Computed values

WC gives HgCd3Se4 (space group Pm-3m, No. 221) a near-Fermi-level density of states (DOS, window half-width ≈ 0.2 eV) of 0.242 states/eV per atom.